Computed values

compound; space group; case; method; calculated direct band gap [eV]
AlGaN₂; Cm; biaxially strained by -1.2% in the (100) plane; HSE06@PBE; 4.222